Computed values

| Crystal | Space group | Method | CIE 1976 lightness | Colour parameter a* | CIELAB b* | C* |
|---|---|---|---|---|---|---|
| NiIrB | F-43m | r²SCAN | 85 | -1 | 12 | 12 |